Simulation summary

RPBE-D3//r2SCAN+rVV10 predicts that acetic acid adsorbed on Si(100)-(2×1), with one Br on each dimer atom (coverage 0.85 per nm², intact) (remark: not checked against measurements) has an adsorption energy (negative if bound) of -0.26 eV.
ωB97M-V//r2SCAN+rVV10 gives AlMe2(OiPr) adsorbed on hydroxylated bixbyite In2O3(111), with 3.4 bridging OH per nm² (coverage 0.56 per nm², intact) (remark: not checked against measurements; counts from the monomer, though the vapour can be largely dimers) an adsorption energy (negative if bound) of -3.11 eV.
HSE06-D3//r2SCAN+rVV10 gives Sn(NMe2)4 adsorbed on fluorinated anatase TiO2(101), with 5.2 terminal F and 5.2 bridging F per nm² (coverage 0.86 per nm², intact) (remark: not checked against measurements; the program warned about an electronic state; the gap nearly closes, so it's sensitive to the cell and method; at best metastable, as a reacted form is lower in r2SCAN+rVV10) an adsorption energy (negative if bound) of -0.95 eV.
r2SCAN+rVV10//rev-vdW-DF2 gives Zn(C₂H₅)₂ on C₂H₅/Ir(111) at a precoverage of 4.8 C₂H₅/nm² (1.03 nm² cell) (remark: the same calculation in rev-vdW-DF2 missed its lab check on clean surfaces; it may split as it lands) an adsorption energy E_ads (negative = bound) of -0.95 eV.
optB88-vdW//rev-vdW-DF2 gives CH₃ on Si-terminated NiSi₂(111) with 15.6 Ni atoms per nm² preadsorbed (1.15 nm² cell) (remark: the same calculation in rev-vdW-DF2 missed its lab check on clean surfaces) an adsorption energy E_ads (negative = bound) of -1.78 eV and a change in E_ads with respect to the pristine surface (positive = less strongly bound) of 0.91 eV.
r2SCAN+rVV10//rev-vdW-DF2 predicts that adsorbed SiH₂Cl₂ on the Si-terminated (101̄2) surface of NbSi₂ at a preadsorbed Si coverage of 13.7 atoms nm⁻² (1.53 nm² cell) (remark: the same calculation in rev-vdW-DF2 missed its lab check on clean surfaces; the layer has a lower arrangement that the search missed) has an adsorption energy E_ads (negative = bound) of -0.44 eV.
ωB97M-V//r2SCAN+rVV10 gives Ti(NMe2)4 adsorbed on fluorinated bixbyite Y2O3(111), with 3.1 bridging F per nm² (coverage 0.52 per nm², intact) (remark: not checked against measurements) an adsorption energy (negative if bound) of -2.10 eV.
rev-vdW-DF2 gives SiCl₄ on Si-terminated Mo₃Si(110) with 5.9 I atoms per nm² preadsorbed (1.35 nm² cell) (remark: this method missed its lab check on clean surfaces) an adsorption energy E_ads (negative = bound) of -0.31 eV and a change in E_ads with respect to the pristine surface (positive = less strongly bound) of 0.13 eV.
optB88-vdW//rev-vdW-DF2 predicts that CH₃CH₂I on C₂H₅/Ru(0001) at a precoverage of 4.9 C₂H₅/nm² (1.02 nm² cell) (remark: the same calculation in rev-vdW-DF2 missed its lab check on clean surfaces; the layer has a lower arrangement that the search missed; the search may have missed a lower arrangement of the layer) has an adsorption energy E_ads (negative = bound) of -0.91 eV and a change in E_ads with respect to the pristine surface (positive = less strongly bound) of 0.49 eV.
rev-vdW-DF2 gives Al(CH₃)₂Cl_ad on the Al₃Sc(111) facet terminated by both Al and Sc and already bearing I adatoms at an areal density of 5.2 nm⁻² (1.16 nm² cell) (remark: this method missed its lab check on clean surfaces; the layer rearranges into a higher form than its reference, and a lower one may exist) an adsorption energy E_ads (negative = bound) of -0.88 eV.
optB88-vdW//rev-vdW-DF2 gives AlH₂Cl adsorbate on Ni₂Al₃(101̄1), Al-terminated (remark: the same calculation in rev-vdW-DF2 missed its lab check) an adsorption energy E_ads (negative = bound) of -2.36 eV and a reaction energy of formation from solid aluminum, gaseous HCl and gaseous H₂ of -2.75 eV.
r2SCAN+rVV10 gives acetylacetone (enol) adsorbed on InP(100)-(2×2), ending in P dimers with one H each (coverage 0.72 per nm², intact) (remark: not checked against measurements) an adsorption energy (negative if bound) of -0.83 eV.
ωB97M-V//r2SCAN+rVV10 predicts that SiMe2Cl2 adsorbed on bare monoclinic HfO2(-111) (coverage 0.76 per nm², intact) (remark: not checked against measurements; at best metastable, as a reacted form is lower in r2SCAN+rVV10) has an adsorption energy (negative if bound) of -0.97 eV.
r2SCAN+rVV10//rev-vdW-DF2 gives CH3CH2OH adsorbed on Mo(110) precovered with 2.3 (Cp) per nm² (1.75 nm² cell) (remark: the same calculation in rev-vdW-DF2 missed its lab check on clean surfaces) an adsorption energy E_ads (negative = bound) of -0.90 eV.
optB88-vdW//rev-vdW-DF2 predicts that SiH₃Cl on Si-terminated CoSi₂(111) with 5.4 Co atoms per nm² preadsorbed (1.12 nm² cell) (remark: the same calculation in rev-vdW-DF2 missed its lab check on clean surfaces; an adsorbed state may be short-lived; it may split as it lands) has an adsorption energy E_ads (negative = bound) of -2.20 eV.
optB88-vdW//rev-vdW-DF2 predicts that CH4 adsorbed on Al-terminated D023-ZrAl3(110) (remark: the same calculation in rev-vdW-DF2 missed its lab check) has an adsorption energy E_ads (negative = bound) of -0.16 eV.